Calculated properties

Crystal	Symmetry	Case	Functional	Result
ordered Mg0.6Hg0.4Se	No. 119	-	vdW-DF-cx	electron effective mass 0.10 electron masses
AlCo2Ni2	No. 12	-	DFT (PBEsol)	magnetic moment 0.65 μB per atom
CuGa4Ir	No. 97	-	PET-OMat-S (machine-learned potential)	formation energy -0.23 eV per atom
Hf3Si2	No. 127	biaxial ε∥ = -3%, (110) plane	DFT (r2SCAN)	lowest optical phonon at the zone centre (negative if imaginary) 104.5 cm⁻¹